Calculated properties

According to RPBE ΔSCF on r²SCAN+rVV10 geometries, a surface Cu atom (bonded to 9 Cu, and to Si of the adsorbate; level with the adsorbate-free surface's top heavy atom; one of 3 alike) beside reacted SiBr4 (split into Br3Si (on Cu) and Br (on Cu)) on bare Cu(111) (coverage 1.14 per nm²) (remark: its lab check passed, but had no case like this; other products may be lower) has a core-level Cu 2p3/2 binding energy (from the Fermi level, calibrated to one measured line) of 932.94 eV and a core-level Cu 2p3/2 binding-energy shift (relative to the substrate's own line) of 0.13 eV.